DFT results

Os(10-10)/monolayer WSi₂N₄
functional: r²SCAN+rVV10 with HSE06 band edges
remark: this method failed a lab check: a barrier's change between two contacts, against spectra
Schottky barrier Φn: 1.132 eV
Schottky barrier Φp: 1.562 eV

P6/mmm TiB2(0001) on I-42d ZnSiAs2(110)
functional: r²SCAN+rVV10 with HSE06 band edges
remark: this method failed a lab check: a barrier's change between two metals on one substrate
Schottky barrier Φn: 0.82 eV
Schottky barrier Φp: 0.87 eV

F-43m InSb(110) on F-43m YNiBi(110)
functional: r²SCAN+rVV10
work of separation per unit area: 1.68 J/m²
minimum interfacial distance: 2.58 Å
interface dipole barrier: 0.33 eV

cubic TiIr₃(110)/orthorhombic Ca₂SnO₄(101) interface
functional: r²SCAN+rVV10
remark: this method failed a lab check: work of separation
work of separation per unit area: 2.07 J/m²